Relaxed structures from a DFT study of the etch step (*N)2(*NH)HfF + HF(g) + H2O(g) → (*N)2HfF2···*NH2 + H2O(g) (HF adding across the Hf-N back bond (to *NH), with H2O as the proton's relay; Hf in place of the reacting Si atom; the site also has a dative bond to *NH) on β-Si3N4(0001) with 6.0 NH2 and 6.0 NH per nm²

They can include metastable forms, forms that only their symmetry keeps from distorting, and reference structures, such as a clean host or a free molecule. Many lattices were held, and may come from another functional. Learned potentials proposed many of the starting structures, and made any amorphous part.

A slab (2 F, 46 H, 1 Hf, 68 N, 1 O and 44 Si atoms), relaxed in r2SCAN+rVV10 with the first 60 atoms held:
162
Lattice="13.1581 0 0 -6.5791 11.3953 0 0 0 25" pbc="T T F"
H 10.907 0.976 6
H 6.859 1.361 6
H 1.971 1.461 6
H 4.328 4.775 6
H 0.28 5.159 6
H 8.55 5.26 6
H -2.251 8.573 6
H 6.859 8.958 6
H 1.971 9.058 6
H 4.546 1.866 6.36
H -0.657 2.727 6.36
H 9.269 3.005 6.359
H -2.033 5.664 6.36
H 5.922 6.525 6.36
H 2.689 6.803 6.359
H 4.546 9.463 6.36
H -0.657 10.323 6.36
H -3.89 10.602 6.359
N 8.772 0 7.197
Si 10.487 0.212 7.197
Si 7.731 1.379 7.197
Si 1.52 2.207 7.197
N -0.203 2.392 7.197
N 4.609 2.426 7.197
N 8.752 2.779 7.197
N 2.193 3.798 7.197
Si 3.908 4.011 7.197
Si 1.152 5.177 7.197
Si 8.099 6.006 7.197
N -1.97 6.225 7.197
N 6.376 6.191 7.197
N 2.173 6.577 7.197
N -4.386 7.597 7.197
Si -2.672 7.809 7.197
Si 7.731 8.975 7.197
Si 1.52 9.804 7.197
N -0.203 9.989 7.197
N 4.609 10.023 7.197
N -4.406 10.375 7.197
N 4.386 0 8.649
N 10.985 1.02 8.649
N 1.97 1.372 8.649
N 6.783 1.406 8.649
Si 5.059 1.591 8.649
Si -1.152 2.42 8.649
Si 9.251 3.586 8.649
N -2.193 3.799 8.649
N 4.406 4.818 8.649
N 0.203 5.205 8.649
N 8.549 5.171 8.649
Si -1.52 5.389 8.649
Si 5.427 6.218 8.649
Si 2.672 7.384 8.649
N 4.386 7.597 8.649
N -2.173 8.617 8.649
N 1.97 8.969 8.649
N 6.782 9.003 8.649
Si 5.059 9.188 8.649
Si -1.152 10.017 8.649
Si -3.908 11.183 8.649
N 8.775 0.006 10.135
Si 10.496 0.208 10.103
Si 7.736 1.395 10.104
Si 1.505 2.205 10.11
N -0.223 2.403 10.098
N 4.621 2.415 10.096
N 8.752 2.803 10.103
N 2.196 3.797 10.146
Si 3.912 4.001 10.111
Si 1.158 5.184 10.112
Si 8.08 6.005 10.099
N -1.95 6.22 10.096
N 6.355 6.189 10.098
N 2.18 6.59 10.096
N 8.768 7.587 10.129
Si -2.668 7.798 10.099
Si 7.736 8.971 10.097
Si 1.516 9.807 10.099
N -0.207 9.982 10.086
N 4.617 10.015 10.094
N -4.36 10.328 10.067
N 1.964 1.296 11.467
Si 5.07 1.574 11.545
N -2.174 8.611 11.548
Si -1.142 9.991 11.544
Si -3.876 11.167 11.488
N 10.991 1.018 11.558
N 6.794 1.417 11.563
Si -1.154 2.436 11.571
Si 9.243 3.63 11.554
N -2.202 3.823 11.645
N 4.407 4.796 11.577
N 0.227 5.209 11.577
N 8.536 5.205 11.563
Si -1.493 5.401 11.562
Si 5.412 6.206 11.562
Si 2.668 7.397 11.558
N 4.389 7.603 11.647
N 1.961 8.977 11.554
N 6.803 9.064 11.563
Si 5.075 9.192 11.556
N -2.168 11.373 11.622
N 4.481 2.414 12.911
N 8.719 2.754 12.932
N -2.02 6.283 12.934
N 6.435 6.262 12.929
N 2.178 6.524 12.942
N -0.147 10.006 12.932
N 4.55 10.055 12.94
Si 10.473 0.233 13.004
Si 7.722 1.371 13.023
N -0.218 2.443 12.981
Si 8.128 6.079 13.005
Si -2.67 7.858 13.027
Si 7.721 9.045 13.035
Si 1.545 9.804 13.016
N -4.43 10.477 12.987
Si 3.896 4.027 13.06
Si 1.16 5.139 13.054
N 8.768 0.006 13.184
N -4.38 7.681 13.165
N 2.217 3.818 13.333
Hf 1.684 1.818 13.414
H -0.484 3.223 13.589
H -2.391 5.651 13.642
H 2.941 6.485 13.618
H 6.089 6.936 13.614
H 4.109 9.418 13.607
H -3.64 10.346 13.627
H -0.525 10.647 13.626
H 9.332 2.918 13.721
H 4.502 1.852 13.755
N 6.743 1.339 14.447
H 11.297 1.985 14.382
N 4.468 4.873 14.445
N 0.114 5.124 14.435
N 8.674 5.252 14.432
N -2.243 8.762 14.42
N 6.722 8.942 14.436
N 2.113 8.979 14.422
N 11.014 1.017 14.487
H 5.441 5.126 14.526
H 6 9.644 14.528
H 8.201 4.384 14.649
H -0.518 5.903 14.558
H 1.812 8.022 14.552
H -1.281 8.962 14.641
H 6.215 2.161 14.707
H 12.649 0.756 14.898
F 3.019 1.264 14.944
O 0.479 0.886 15.059
H 10.322 0.945 15.227
H -2.839 8.737 15.234
H 7.168 0.919 15.262
H 4.052 4.6 15.325
H 0.587 4.892 15.299
H 8.693 5.848 15.251
H 7.244 8.841 15.299
H 2.065 9.506 15.284
H 0.856 0.153 15.574
H 2.775 0.112 15.745
F -4.165 10.727 16.222

A slab (1 F, 43 H, 1 Hf, 68 N and 44 Si atoms), relaxed in r2SCAN+rVV10 with the first 60 atoms held:
157
Lattice="13.1581 0 0 -6.5791 11.3953 0 0 0 25" pbc="T T F"
H 10.907 0.976 6
H 6.859 1.361 6
H 1.971 1.461 6
H 4.328 4.775 6
H 0.28 5.159 6
H 8.55 5.26 6
H -2.251 8.573 6
H 6.859 8.958 6
H 1.971 9.058 6
H 4.546 1.866 6.36
H -0.657 2.727 6.36
H 9.269 3.005 6.359
H -2.033 5.664 6.36
H 5.922 6.525 6.36
H 2.689 6.803 6.359
H 4.546 9.463 6.36
H -0.657 10.323 6.36
H -3.89 10.602 6.359
N 8.772 0 7.197
Si 10.487 0.212 7.197
Si 7.731 1.379 7.197
Si 1.52 2.207 7.197
N -0.203 2.392 7.197
N 4.609 2.426 7.197
N 8.752 2.779 7.197
N 2.193 3.798 7.197
Si 3.908 4.011 7.197
Si 1.152 5.177 7.197
Si 8.099 6.006 7.197
N -1.97 6.225 7.197
N 6.376 6.191 7.197
N 2.173 6.577 7.197
N -4.386 7.597 7.197
Si -2.672 7.809 7.197
Si 7.731 8.975 7.197
Si 1.52 9.804 7.197
N -0.203 9.989 7.197
N 4.609 10.023 7.197
N -4.406 10.375 7.197
N 4.386 0 8.649
N 10.985 1.02 8.649
N 1.97 1.372 8.649
N 6.783 1.406 8.649
Si 5.059 1.591 8.649
Si -1.152 2.42 8.649
Si 9.251 3.586 8.649
N -2.193 3.799 8.649
N 4.406 4.818 8.649
N 0.203 5.205 8.649
N 8.549 5.171 8.649
Si -1.52 5.389 8.649
Si 5.427 6.218 8.649
Si 2.672 7.384 8.649
N 4.386 7.597 8.649
N -2.173 8.617 8.649
N 1.97 8.969 8.649
N 6.782 9.003 8.649
Si 5.059 9.188 8.649
Si -1.152 10.017 8.649
Si -3.908 11.183 8.649
N 8.764 0.02 10.139
Si 10.491 0.214 10.107
Si 7.726 1.411 10.113
Si 1.509 2.207 10.096
N -0.22 2.399 10.106
N 4.609 2.413 10.099
N 8.754 2.809 10.107
N 2.196 3.804 10.146
Si 3.913 4.004 10.11
Si 1.159 5.19 10.114
Si 8.084 5.996 10.103
N -1.953 6.211 10.099
N 6.36 6.19 10.094
N 2.183 6.596 10.1
N 8.77 7.579 10.132
Si -2.668 7.79 10.097
Si 7.737 8.961 10.094
Si 1.518 9.818 10.095
N -0.205 9.98 10.084
N 4.612 10.018 10.091
N -4.358 10.314 10.057
N 2.01 1.292 11.418
Si 5.033 1.561 11.548
N -2.171 8.601 11.547
Si -1.14 9.98 11.538
Si -3.876 11.151 11.475
N 10.983 1.014 11.564
N 6.767 1.456 11.578
Si -1.138 2.407 11.594
Si 9.259 3.619 11.569
N 4.434 4.793 11.576
N 0.23 5.223 11.58
N 8.54 5.193 11.569
Si -1.492 5.391 11.567
Si 5.422 6.218 11.558
Si 2.671 7.42 11.553
N 4.393 7.61 11.642
N 1.965 8.996 11.551
N 6.805 9.059 11.558
Si 5.079 9.202 11.555
N -2.168 11.353 11.61
N -2.18 3.804 11.666
N 4.335 2.349 12.939
N -2.024 6.273 12.935
N 6.442 6.277 12.925
N 2.165 6.583 12.949
N -0.149 10.001 12.928
N 4.557 10.065 12.935
Si 10.467 0.241 13.026
Si 7.722 1.387 13.023
N -0.169 2.36 13.01
N 8.746 2.752 12.956
Si 8.135 6.074 13.01
Si -2.67 7.849 13.021
Si 7.725 9.047 13.031
Si 1.546 9.814 13.018
N -4.433 10.471 12.969
Si 3.919 4.049 13.058
Si 1.153 5.199 13.06
N 8.753 0.016 13.18
N -4.38 7.679 13.172
Hf 1.793 1.922 13.339
N 2.243 3.912 13.316
H 9.514 2.673 13.628
H -2.425 5.644 13.632
H 2.919 6.556 13.634
H 6.096 6.959 13.602
H 4.175 9.428 13.634
H -3.673 10.389 13.649
H -0.566 10.593 13.642
H -0.512 3.076 13.659
H 4.77 1.948 13.771
N 6.704 1.413 14.438
N 4.571 4.806 14.448
N 0.124 5.145 14.444
N 8.694 5.254 14.423
N -2.224 8.756 14.423
N 2.101 9.007 14.44
N 6.729 8.962 14.437
N 10.861 1.125 14.455
H 8.441 4.283 14.54
H 5.535 5.098 14.494
H 11.83 1.348 14.629
H -0.555 5.88 14.576
H 1.785 8.061 14.603
H -1.24 8.872 14.618
H 6.086 9.731 14.576
H 6.456 2.331 14.791
F 2.13 1.24 15.146
H 7.045 0.853 15.209
H 10.395 0.798 15.291
H 4.165 4.563 15.34
H 0.591 4.898 15.306
H 8.62 5.772 15.288
H -2.737 8.511 15.26
H 7.254 8.787 15.286
H 2.085 9.562 15.285

A slab (2 F, 46 H, 1 Hf, 68 N, 1 O and 44 Si atoms), relaxed in r2SCAN+rVV10 with the first 60 atoms held:
162
Lattice="13.1581 0 0 -6.5791 11.3953 0 0 0 25" pbc="T T F"
H 10.907 0.976 6
H 6.859 1.361 6
H 1.971 1.461 6
H 4.328 4.775 6
H 0.28 5.159 6
H 8.55 5.26 6
H -2.251 8.573 6
H 6.859 8.958 6
H 1.971 9.058 6
H 4.546 1.866 6.36
H -0.657 2.727 6.36
H 9.269 3.005 6.359
H -2.033 5.664 6.36
H 5.922 6.525 6.36
H 2.689 6.803 6.359
H 4.546 9.463 6.36
H -0.657 10.323 6.36
H -3.89 10.602 6.359
N 8.772 0 7.197
Si 10.487 0.212 7.197
Si 7.731 1.379 7.197
Si 1.52 2.207 7.197
N -0.203 2.392 7.197
N 4.609 2.426 7.197
N 8.752 2.779 7.197
N 2.193 3.798 7.197
Si 3.908 4.011 7.197
Si 1.152 5.177 7.197
Si 8.099 6.006 7.197
N -1.97 6.225 7.197
N 6.376 6.191 7.197
N 2.173 6.577 7.197
N -4.386 7.597 7.197
Si -2.672 7.809 7.197
Si 7.731 8.975 7.197
Si 1.52 9.804 7.197
N -0.203 9.989 7.197
N 4.609 10.023 7.197
N -4.406 10.375 7.197
N 4.386 0 8.649
N 10.985 1.02 8.649
N 1.97 1.372 8.649
N 6.783 1.406 8.649
Si 5.059 1.591 8.649
Si -1.152 2.42 8.649
Si 9.251 3.586 8.649
N -2.193 3.799 8.649
N 4.406 4.818 8.649
N 0.203 5.205 8.649
N 8.549 5.171 8.649
Si -1.52 5.389 8.649
Si 5.427 6.218 8.649
Si 2.672 7.384 8.649
N 4.386 7.597 8.649
N -2.173 8.617 8.649
N 1.97 8.969 8.649
N 6.782 9.003 8.649
Si 5.059 9.188 8.649
Si -1.152 10.017 8.649
Si -3.908 11.183 8.649
N 8.766 0.025 10.132
Si 10.49 0.218 10.108
Si 7.727 1.413 10.115
Si 1.508 2.211 10.093
N -0.22 2.399 10.107
N 4.608 2.409 10.098
N 8.755 2.814 10.111
N 2.197 3.804 10.148
Si 3.915 4.003 10.113
Si 1.159 5.192 10.116
Si 8.084 5.994 10.105
N -1.948 6.208 10.103
N 6.362 6.191 10.094
N 2.179 6.597 10.099
N 8.771 7.578 10.132
Si -2.665 7.787 10.1
Si 7.739 8.958 10.085
Si 1.521 9.82 10.099
N -0.204 9.975 10.082
N 4.613 10.023 10.088
N -4.362 10.315 10.055
N 2.006 1.292 11.42
Si 5.039 1.553 11.542
Si 2.667 7.431 11.548
Si 5.067 9.195 11.541
Si -1.139 9.97 11.536
Si -3.867 11.155 11.463
N 10.993 1.008 11.568
N 6.769 1.456 11.578
Si -1.135 2.405 11.598
Si 9.257 3.623 11.577
N 4.438 4.782 11.582
N 0.239 5.222 11.591
N 8.538 5.201 11.577
Si -1.485 5.391 11.576
Si 5.414 6.215 11.552
N 4.39 7.608 11.608
N -2.178 8.595 11.551
N 1.971 9.007 11.554
N 6.802 9.06 11.553
N -2.165 11.346 11.596
N -2.177 3.804 11.676
N 4.327 2.323 12.934
N -2.023 6.274 12.944
N 6.432 6.299 12.919
N 2.181 6.587 12.943
N -0.152 9.992 12.92
N 4.56 10.052 12.933
Si 10.466 0.23 13.027
Si 7.723 1.38 13.031
N -0.146 2.361 13.006
N 8.74 2.753 12.961
Si 8.118 6.076 13.023
Si -2.664 7.849 13.04
Si 7.755 9.049 12.984
Si 1.536 9.815 13.042
N -4.405 10.466 12.965
Si 3.944 4.029 13.079
Si 1.173 5.208 13.07
N 8.763 0.013 13.155
N -4.388 7.683 13.186
Hf 1.82 1.932 13.332
N 2.263 3.92 13.342
H 9.501 2.684 13.639
H -2.414 5.646 13.647
H -3.608 10.337 13.597
H -0.479 3.085 13.652
H 2.87 6.704 13.683
H 5.945 6.771 13.686
H 4.341 9.39 13.677
H -0.586 10.529 13.663
H 4.804 1.954 13.761
N 6.711 1.39 14.442
H 5.642 4.959 14.399
N 8.668 5.259 14.434
N -2.234 8.753 14.429
H 6.287 10.122 14.407
N 10.874 1.101 14.455
N 4.715 4.567 14.509
N 0.143 5.156 14.453
N 1.835 9.042 14.546
N 6.772 9.224 14.471
H 11.828 1.381 14.624
H 8.409 4.29 14.555
H -0.543 5.886 14.583
H 1.47 8.097 14.588
H 5.854 8.463 14.711
H -1.27 8.892 14.69
H 6.466 2.289 14.845
F 4.851 7.804 14.87
H 2.765 9.023 14.948
H 4.188 5.156 15.139
H 7.006 0.762 15.178
F 2.048 1.152 15.155
H -2.861 8.786 15.221
H 10.39 0.82 15.297
H 0.614 4.924 15.318
H 8.617 5.779 15.3
H 7.416 9.298 15.271
H -4.352 11.042 15.937
O -4.331 10.14 16.325
H -4.348 10.278 17.276

A slab (1 F, 43 H, 1 Hf, 68 N and 44 Si atoms), relaxed in r2SCAN+rVV10 with the first 60 atoms held:
157
Lattice="13.1581 0 0 -6.5791 11.3953 0 0 0 25" pbc="T T F"
H 10.907 0.976 6
H 6.859 1.361 6
H 1.971 1.461 6
H 4.328 4.775 6
H 0.28 5.159 6
H 8.55 5.26 6
H -2.251 8.573 6
H 6.859 8.958 6
H 1.971 9.058 6
H 4.546 1.866 6.36
H -0.657 2.727 6.36
H 9.269 3.005 6.359
H -2.033 5.664 6.36
H 5.922 6.525 6.36
H 2.689 6.803 6.359
H 4.546 9.463 6.36
H -0.657 10.323 6.36
H -3.89 10.602 6.359
N 8.772 0 7.197
Si 10.487 0.212 7.197
Si 7.731 1.379 7.197
Si 1.52 2.207 7.197
N -0.203 2.392 7.197
N 4.609 2.426 7.197
N 8.752 2.779 7.197
N 2.193 3.798 7.197
Si 3.908 4.011 7.197
Si 1.152 5.177 7.197
Si 8.099 6.006 7.197
N -1.97 6.225 7.197
N 6.376 6.191 7.197
N 2.173 6.577 7.197
N -4.386 7.597 7.197
Si -2.672 7.809 7.197
Si 7.731 8.975 7.197
Si 1.52 9.804 7.197
N -0.203 9.989 7.197
N 4.609 10.023 7.197
N -4.406 10.375 7.197
N 4.386 0 8.649
N 10.985 1.02 8.649
N 1.97 1.372 8.649
N 6.783 1.406 8.649
Si 5.059 1.591 8.649
Si -1.152 2.42 8.649
Si 9.251 3.586 8.649
N -2.193 3.799 8.649
N 4.406 4.818 8.649
N 0.203 5.205 8.649
N 8.549 5.171 8.649
Si -1.52 5.389 8.649
Si 5.427 6.218 8.649
Si 2.672 7.384 8.649
N 4.386 7.597 8.649
N -2.173 8.617 8.649
N 1.97 8.969 8.649
N 6.782 9.003 8.649
Si 5.059 9.188 8.649
Si -1.152 10.017 8.649
Si -3.908 11.183 8.649
N 8.765 0.02 10.138
Si 10.491 0.214 10.107
Si 7.726 1.41 10.113
Si 1.51 2.208 10.096
N -0.219 2.398 10.107
N 4.611 2.413 10.099
N 8.754 2.809 10.107
N 2.197 3.804 10.144
Si 3.914 4.004 10.11
Si 1.159 5.191 10.114
Si 8.084 5.996 10.103
N -1.953 6.21 10.099
N 6.36 6.191 10.093
N 2.183 6.596 10.1
N 8.77 7.578 10.132
Si -2.668 7.79 10.097
Si 7.737 8.961 10.094
Si 1.518 9.818 10.096
N -0.205 9.982 10.085
N 4.612 10.018 10.091
N -4.358 10.313 10.057
N 2.014 1.292 11.418
Si 5.034 1.562 11.549
N -2.171 8.601 11.547
Si -1.14 9.98 11.539
Si -3.875 11.15 11.475
N 10.983 1.014 11.565
N 6.767 1.455 11.578
Si -1.138 2.406 11.596
Si 9.259 3.618 11.568
N 4.434 4.795 11.575
N 0.23 5.223 11.58
N 8.539 5.192 11.568
Si -1.492 5.391 11.567
Si 5.422 6.219 11.557
Si 2.671 7.42 11.553
N 4.393 7.61 11.64
N 1.963 8.995 11.551
N 6.805 9.057 11.558
Si 5.078 9.202 11.554
N -2.168 11.353 11.613
N -2.179 3.803 11.666
N 4.34 2.354 12.94
N -2.023 6.272 12.935
N 6.442 6.279 12.925
N 2.165 6.584 12.95
N -0.149 9.997 12.929
N 4.558 10.065 12.936
Si 10.466 0.239 13.026
Si 7.722 1.386 13.023
N -0.17 2.357 13.013
N 8.747 2.75 12.954
Si 8.135 6.073 13.01
Si -2.67 7.848 13.021
Si 7.724 9.045 13.03
Si 1.545 9.812 13.02
N -4.436 10.47 12.969
Si 3.918 4.052 13.058
Si 1.153 5.199 13.06
N 8.752 0.015 13.18
N -4.381 7.677 13.172
Hf 1.795 1.922 13.337
N 2.243 3.912 13.314
H 9.515 2.671 13.625
H -2.422 5.644 13.633
H 2.921 6.553 13.632
H 6.1 6.967 13.598
H 4.177 9.426 13.634
H -0.571 10.578 13.648
H -0.512 3.075 13.66
H -3.678 10.393 13.652
H 4.772 1.952 13.773
N 6.706 1.414 14.439
N 4.564 4.817 14.446
N 0.125 5.142 14.445
N 8.694 5.249 14.42
N -2.226 8.751 14.425
N 2.097 9.007 14.442
N 6.729 8.958 14.437
N 10.858 1.124 14.455
H 8.442 4.276 14.531
H 5.525 5.122 14.491
H 11.827 1.35 14.632
H -0.553 5.876 14.584
H 1.787 8.061 14.614
H -1.242 8.861 14.63
H 6.088 9.728 14.58
H 6.464 2.332 14.796
F 2.155 1.238 15.139
H 7.042 0.848 15.208
H 10.385 0.809 15.292
H 4.16 4.578 15.339
H 0.594 4.888 15.304
H 8.621 5.761 15.289
H -2.748 8.516 15.259
H 7.254 8.778 15.284
H 2.11 9.564 15.286

A slab (2 F, 46 H, 1 Hf, 68 N, 1 O and 44 Si atoms), relaxed in r2SCAN+rVV10 with the first 60 atoms held:
162
Lattice="13.1581 0 0 -6.5791 11.3953 0 0 0 25" pbc="T T F"
H 10.907 0.976 6
H 6.859 1.361 6
H 1.971 1.461 6
H 4.328 4.775 6
H 0.28 5.159 6
H 8.55 5.26 6
H -2.251 8.573 6
H 6.859 8.958 6
H 1.971 9.058 6
H 4.546 1.866 6.36
H -0.657 2.727 6.36
H 9.269 3.005 6.359
H -2.033 5.664 6.36
H 5.922 6.525 6.36
H 2.689 6.803 6.359
H 4.546 9.463 6.36
H -0.657 10.323 6.36
H -3.89 10.602 6.359
N 8.772 0 7.197
Si 10.487 0.212 7.197
Si 7.731 1.379 7.197
Si 1.52 2.207 7.197
N -0.203 2.392 7.197
N 4.609 2.426 7.197
N 8.752 2.779 7.197
N 2.193 3.798 7.197
Si 3.908 4.011 7.197
Si 1.152 5.177 7.197
Si 8.099 6.006 7.197
N -1.97 6.225 7.197
N 6.376 6.191 7.197
N 2.173 6.577 7.197
N -4.386 7.597 7.197
Si -2.672 7.809 7.197
Si 7.731 8.975 7.197
Si 1.52 9.804 7.197
N -0.203 9.989 7.197
N 4.609 10.023 7.197
N -4.406 10.375 7.197
N 4.386 0 8.649
N 10.985 1.02 8.649
N 1.97 1.372 8.649
N 6.783 1.406 8.649
Si 5.059 1.591 8.649
Si -1.152 2.42 8.649
Si 9.251 3.586 8.649
N -2.193 3.799 8.649
N 4.406 4.818 8.649
N 0.203 5.205 8.649
N 8.549 5.171 8.649
Si -1.52 5.389 8.649
Si 5.427 6.218 8.649
Si 2.672 7.384 8.649
N 4.386 7.597 8.649
N -2.173 8.617 8.649
N 1.97 8.969 8.649
N 6.782 9.003 8.649
Si 5.059 9.188 8.649
Si -1.152 10.017 8.649
Si -3.908 11.183 8.649
N 8.763 0.021 10.129
Si 10.49 0.214 10.113
Si 7.727 1.411 10.114
Si 1.512 2.203 10.096
N -0.215 2.396 10.108
N 4.614 2.411 10.103
N 8.753 2.809 10.106
N 2.198 3.803 10.147
Si 3.918 4 10.111
Si 1.164 5.188 10.097
Si 8.085 5.998 10.107
N -1.948 6.215 10.097
N 6.359 6.187 10.091
N 2.177 6.598 10.103
N 8.774 7.58 10.124
Si -2.667 7.795 10.099
Si 7.739 8.962 10.095
Si 1.516 9.821 10.094
N -0.206 9.981 10.086
N 4.612 10.017 10.091
N -4.356 10.317 10.061
N 2.024 1.3 11.423
Si -1.134 9.977 11.546
Si -3.871 11.151 11.483
N 10.978 1.008 11.572
N 6.778 1.467 11.585
Si 5.044 1.562 11.556
Si -1.143 2.395 11.589
Si 9.26 3.628 11.56
N -2.178 3.799 11.637
N 4.421 4.795 11.579
N 0.228 5.214 11.568
N 8.542 5.199 11.571
Si -1.505 5.382 11.555
Si 5.417 6.219 11.55
Si 2.668 7.436 11.55
N 4.386 7.608 11.635
N -2.158 8.591 11.555
N 1.959 9.001 11.553
N 6.81 9.049 11.555
Si 5.086 9.199 11.552
N -2.162 11.352 11.618
N -2.01 6.248 12.947
N 6.431 6.27 12.908
N -0.14 10.004 12.936
N 4.577 10.054 12.932
Si 7.744 1.4 13.03
N -0.174 2.367 13.008
N 4.354 2.351 12.95
N 8.768 2.764 12.955
Si 1.204 5.18 12.977
Si 8.118 6.068 13.033
N 2.154 6.594 12.958
Si -2.668 7.835 13.028
Si 7.727 9.033 13.034
Si 1.558 9.833 13.024
N -4.441 10.47 12.973
N 8.765 0.032 13.149
Si 10.486 0.221 13.057
Si 3.94 4.045 13.069
N -4.373 7.667 13.151
Hf 1.766 1.914 13.344
N 2.253 3.915 13.343
H -2.384 5.599 13.64
H 2.927 6.55 13.623
H 6.077 6.915 13.614
H -0.55 10.602 13.649
H 9.474 2.864 13.681
H 4.235 9.42 13.652
H -3.689 10.385 13.664
H 4.796 1.952 13.781
H -0.752 2.725 13.778
H -0.388 6.198 14.437
N -2.215 8.724 14.433
N 6.744 8.923 14.442
N 2.127 9.055 14.447
N 6.74 1.434 14.451
N 4.571 4.822 14.459
H 5.545 5.087 14.523
N 0.144 5.324 14.463
N 8.504 5.303 14.503
N 10.992 0.821 14.581
H 8.444 4.302 14.598
H -0.633 4.569 14.631
H -1.227 8.894 14.568
H 11.996 0.788 14.714
H 1.837 8.124 14.696
H 6.119 9.687 14.657
H 6.508 2.359 14.8
H 10.696 1.727 14.93
F -1.796 3.774 14.96
F 2.085 1.242 15.147
H 7.106 0.889 15.222
H 9.146 5.709 15.173
H 2.315 9.644 15.246
H 4.179 4.533 15.345
H 0.738 5.319 15.29
H -2.614 8.329 15.278
H 7.25 8.628 15.267
H -2.152 4.984 15.938
O -2.289 5.881 16.347
H -2.454 5.718 17.279
